When an In atom (bonded to 2 C and Cl, and to O of the surface) of intact adsorbed InMe2Cl on α-cristobalite SiO2(101) with 4.9 single silanols per nm² (coverage 0.61 per nm²) is calculated with r2SCAN ΔSCF on r2SCAN+rVV10 geometries (remark: its lab check passed, but had no case like this; its calibration, in a metal, may not carry over), the In 3d5/2 core ionization energy (relative to the vacuum level of the surface with no adsorbate, calibrated using one experimental peak) is 450.64 eV. We ran HSE06 band edges on the r2SCAN+rVV10 line-up on a shorted capacitor of tetragonal (P4mm) PbZr0.5Ti0.5O3 (001) between Ni(001) electrodes (17 cation planes thick, ending in (Zr,Ti)O2, ordered alloy, fcc Ni strained to fit the film, abrupt single-domain model) (remark: this method missed its lab check; carriers spilled into the film in r2SCAN+rVV10, so barriers and fields reflect a pinned band edge, not the interface) and found that its φBn at the interface where P points from the electrode into the film is 1.75 eV, its n-type Schottky barrier with polarisation pointing towards the interface is 0.05 eV, its hole injection barrier at the electrode from which the polarization points away is 1.81 eV and its p-type Schottky barrier with polarisation pointing towards the interface is 3.50 eV. When an O atom (bonded to 1 In and 3 Ga; 2.57 Å from the defect) at interstitial H (charge -1; as a hydroxyl; nearest metals Ga at 2.3 Å, Ga at 2.4 Å, Ga at 2.6 Å, Ga at 2.7 Å and Ga at 2.8 Å) in amorphous In-Ga-Zn-O (In:Ga:Zn = 1:4:1) is calculated with HSE06 on r2SCAN geometries (remark: such values missed their lab check; a learned potential made the glass; metals trap two of the electrons, and in HSE06 such forms are almost never as stable as charge +1; includes a lasting rearrangement of the glass), the electric quadrupole coupling constant C_Q of the O-17 nucleus is -3.74 MHz. We ran HSE06 ΔSCF on an O atom (bonded to 2 Si at 1.62 Å with an angle of 131°; 3.5 Å from the defect's centre; 2.0 Å into the amorphous SiO2 from the interface) at a Si dangling bond (backed by three Si) with added Cl (charge 0; 0.4 Å into the Si from the interface) in a stack of nitrided SiO₂ on (001) silicon (remark: atoms' shifts narrowly missed their lab check; one small model of the interface) and found that its O 1s BE shift vs. the same atom without the defect is -0.14 eV. We ran DFT (r2SCAN) on an O atom (bonded to 2 In and 1 Ga; 3.29 Å from the defect) at an O vacancy holding two H (charge +2; as one H on metal and a hydroxyl; the missing O was bonded to 2 In and 1 Ga; nearest metals Ga at 1.8 Å, In at 2.1 Å, In at 2.5 Å, Ga at 2.9 Å and Zn at 3.1 Å) in amorphous In-Ga-Zn oxide (In:Ga:Zn = 2:3:1) (remark: not checked against measurements; a learned potential made the glass; without the cell's charged background, about 0.2 eV higher per unit of positive charge; with the core hole its sign may differ) and found that its initial-state O 1s core-level binding energy shift relative to the O average in the defect-free film is -0.13 eV and its O 1s binding energy shift in the initial-state approximation, relative to the same atom without the defect is 0.06 eV. When F on Se's site in cristobalite-like GeSe2 (I-42d) is calculated with DD-RSH-CAM (remark: a charge may not be stable; this method missed its lab check), the lowest stable charge state is -3 e. When one He atom in amorphous-phase Y₂Si₂O₇ (min.-energy site, 1 cell, d(center–nearest atom) = 2.57 Å in pristine glass, min. contact d(He···O) = 2.60 Å) is calculated with r2SCAN+rVV10 (remark: not checked against measurements; a learned potential made the glass), the E(host + dissolved gas) − E(host) − E(free gas) is 0.02 eV and the ZPE correction to the solution energy is 0.03 eV. We ran DFT (r2SCAN) on a missing Sn atom adjacent to a substitutional Ta impurity at the Sn site in tetragonal rutile SnO₂ (most stable configuration of each charge state) (remark: not checked against measurements) and found that its lowest eigenvalue of the elastic dipole tensor in charge state -3, with the Fermi level at the VBM (positive for lattice expansion) is 4.5 eV, its median eigenvalue of Pij for q = -3 and EF = Ev (positive = lattice expansion) is 9.5 eV and its maximum eigenvalue of the elastic dipole tensor Pij for q = -3 and EF = E_VBM (positive = expansive) is 11.1 eV.